First-principles data

Pt₇Ni in Fm3̄m, Ni-site Co (CoNi), 1 of 4 replaced by MACE-MPA-0 (machine-learned potential) → substitution energy -0.01 eV
LaYOs₄ in F4̄3m, Y-site Zr (ZrY), 1 of 4 replaced by MACE-MPA-0 (machine-learned potential) → substitution energy 0.17 eV
VIr6Rh in P4/mmm, Mn substituting for Ir (next to 8 Ir and 4 Rh), 1 in 24 by DFT (r2SCAN) → substitution energy -0.68 eV
tetragonal Pt₃Al in P4/mbm, Pt-site Be (BePt) (site 3 of 3), 1 of 24 replaced by MACE-MPA-0 (machine-learned potential) → substitution energy -0.28 eV
LiVSe₂ in R3m, vanadium-site Mg (Mg_V), 1 of 7 replaced by DFT (r2SCAN) (remark: doubtful: the cells may be in different spin or electronic states, so their differences needn't come from the stated change) → substitution energy -1.31 eV
Ti₂WRu₆Al₃ in P3̄m1, Ti-site Ag (AgTi), 1 of 6 replaced by SCAN+rVV10 (remark: doubtful: it includes the strain energy of another functional's geometry) → substitution energy 3.83 eV
Al₂Te₂ClI in Cm, Al-site Hg (HgAl) (next to 1 Cl), 1 of 12 replaced by r2SCAN+D3(BJ) → substitution energy 2.82 eV
NiAs-type aluminum phosphide, Al-site Ru (RuAl), 1 of 18 replaced by MS1 (remark: doubtful: it includes the strain energy of another functional's geometry) → substitution energy 0.32 eV
Zr5TaN6 in Pm, S substituting for N (next to 1 Ta and 5 Zr), 1 in 12 by WC (remark: doubtful: it includes the strain energy of another functional's geometry) → substitution energy 2.72 eV
K2Pb2O3 in I213, Cl substituting for O, 1 in 12 by r2SCAN+rVV10 → substitution energy 1.31 eV
Mg₂Pt₃Si in R3̄m, Mg-site Ca (CaMg), 1 of 8 replaced by DFT (PBEsol) → substitution energy -0.48 eV
Ta2PdSe6 in C2/m, Hf substituting for Ta, 1 in 6 by BEEF-vdW → substitution energy -1.00 eV
WFeCo2 in P4/mmm, Mn substituting for Fe, 1 in 8 by DFT (r2SCAN) (remark: doubtful: the cells may be in different spin or electronic states, so their differences needn't come from the stated change) → substitution energy -2.35 eV
bismuth tantalate in P1̄, Bi-site Sb (SbBi) (site 2 of 2), 1 of 4 replaced by DFT-LDA (remark: doubtful: it includes the strain energy of another functional's geometry) → substitution energy 0.36 eV
calcium orthostannate in Imma, Sn-site Ga (GaSn), 1 of 4 replaced by DFT (r2SCAN) → substitution energy 2.28 eV
ZrNbSe₂Te₂ in P2/m, Te-site Sb (SbTe), 1 of 8 replaced by HSE06+D3(BJ) (remark: doubtful: the cells may differ in a second way, such as a distortion that only some of them made, so their differences needn't come from the stated change) → substitution energy 1.04 eV
tetragonal Rh1 Sn2 in I4/mcm, no. 140, substitutional Re impurity at the Sn site, 1-in-16 replacement by DFT (PBEsol) → substitution energy 3.22 eV
MgSc2Co in P4/mmm, Zr substituting for Sc, 1 in 16 by PET-OMat-S (machine-learned potential) → substitution energy 0.36 eV
HfTi3As2P2 in P3m1, C substituting for P (next to 6 Ti), 1 in 8 by r2SCAN+SOC → substitution energy 1.38 eV
Mg₃CdS₄ in P4̄3m, S-site Cl (ClS), 1 of 16 replaced by r2SCAN+D3(BJ) → substitution energy 1.61 eV
GeBi₂Te₄ in R3̄m, Bi-site Zr (ZrBi), 1 of 8 replaced by PET-OMAD-S (machine-learned potential) (remark: doubtful: it includes the strain energy of another functional's geometry) → substitution energy -1.31 eV
BaIrIn₂ in R3m, In-site Sn (SnIn) (site 2 of 2), 1 of 16 replaced by PET-OMAD-S (machine-learned potential) → substitution energy -0.41 eV
Pt₄Pd₅In₄ in P1̄, In-site Zn (ZnIn), 1 of 8 replaced by DFT (PBEsol) → substitution energy 0.15 eV
akimotoite (MgSiO3) in R-3, Sb substituting for Si, 1 in 8 by hybrid DFT (HSE06) (remark: doubtful: it includes the strain energy of another functional's geometry) → substitution energy 7.18 eV